Simulation summary

La2CoCuO6 (space group R-3); HSE06; DOS near EF (about ±0.4 eV): 0.001 states/eV per atom; highest spin magnetic moment among all atomic sites: 1.016 μB
Sr3HfV2O9 (space group #164), Bi-on-vanadium substitution (Bi_V), 1 in every 4 substituted; PBEsol; DOS near EF (about ±0.4 eV): 0.200 states/eV per atom; degree of spin polarisation around EF: 33.68 %; net spin magnetization integrated over the cell: 1.998 μB; highest spin magnetic moment among all atomic sites: 0.805 μB
FeRhAs2 (space group Pmn21); r2SCAN; average volume per atom: 14 Å³ per atom
NiBi2 (space group #205), As-on-Bi substitution (AsBi), 1 in every 16 substituted; r2SCAN+SOC; DOS near EF (about ±0.4 eV): 0.517 states/eV per atom
NaLiCuF6 (space group #149); SevenNet-0 (machine-learned potential) (remark: doubtful: the cell is unstable against strain in DFT); B0: 32 GPa
InGaSe3 (space group #11), freestanding sheet, 1-layer-thick film; rVV10; directionally averaged hole effective mass (harmonic mean): 0.486 m_e
NiAs-type AlP, Si-on-P substitution (SiP), with 6.25% silicon; r2SCAN; DOS near EF (about ±0.4 eV): 0.198 states/eV per atom
In2BiSb3 (space group #187); r2SCAN+rVV10; DOS near EF (about ±0.4 eV): 0.499 states/eV per atom
La2Pd4GaAs3 (space group #115), neutral Ga antisite on the La site (GaLa), calculated in a cell of 30 atoms; PBEsol; DOS near EF (about ±0.4 eV): 0.499 states/eV per atom
Sr4Sn2Bi5 (space group #2), neutral Bi vacancy (VBi) (site 3 of 3), 33-atom simulation cell, with respect to the elemental phases; LDA (remark: doubtful: it includes the strain energy of another functional's geometry); ΔEf: 1.0 eV
In2Al5As7 (space group #160), Pb-on-In substitution (PbIn) (site 1 of 2), 1 in every 6 substituted; PBEsol (remark: doubtful: it relaxed to a cell whose proportions differ from the given one's by over 8%); net spin magnetization integrated over the cell: 0.244 μB; highest spin magnetic moment among all atomic sites: 0.034 μB
Ti2Al(010) (space group #62), 9.0 Å thick; LDA; electron work function: 4.1 eV
Sc4Pt2AgZn(11-20) (space group #166), 4.7 Å thick; r2SCAN; mean NN distance: 2.659 angstrom; distance between the top and bottom atomic planes of the slab: 2.445 angstrom; separation of the closest pair of atoms: 2.594 angstrom
SrBi2ZrO6 (space group #146), Ge-on-Bi substitution (GeBi) (site 2 of 2), 1 in every 8 substituted; LDA (remark: doubtful: it includes the strain energy of another functional's geometry); substitutional energy: 1.5 eV
Sc2Ni2Zn (space group #71); SevenNet-l3i5 (machine-learned potential); E_f: -0.5 eV per atom
IrO2 (space group #205), Se-on-Ir substitution (SeIr), 1 in every 16 substituted; HSE06; substitutional energy: 1.9 eV
AuAsTe (space group C2/m), (001) surface, 19.7 Å film; HSE06 (remark: doubtful: it includes the strain energy of another functional's geometry); surface energy γ: 0.0 J/m^2
Ni2AgSn(100) (space group #40), 4.4 Å thick; PET-MAD-S 1.6 (machine-learned potential); surface energy γ: 1.0 J/m^2
La3Pt3InSn2 (space group #38); HSE06; average volume per atom: 24 Å³ per atom
InGaCrAlO6 (space group #146); LDA; E_f: -2.3 eV per atom
Ba2MgGa7 (space group #115), Sn-on-Mg substitution (SnMg), 1 in every 4 substituted; LDA; DOS near EF (about ±0.4 eV): 0.297 states/eV per atom
La6PtSe5 (space group C2/m), neutral O interstitial, 36-atom cell, from the pure elements; r2SCAN+rVV10; ΔEf: -4.5 eV
Sn2Ge7Si7 (space group Pm); r2SCAN; calculated highest occupied to lowest unoccupied eigenvalue gap: 0.116 eV
Sn2HfSiO6 (space group R3), sheet, 2 layers; rMS-RPBEl (remark: doubtful); IP: 4.8 eV